Computed values

Li8GeO6 in R-3 | SevenNet-l3i5+D3(BJ) (machine-learned potential) | incompressibility 103 GPa
monoclinic silver(I) carbonate in P21/m, +2.4% shear strain between [100] and [010] | PBE | effective mass of electrons 0.74 m₀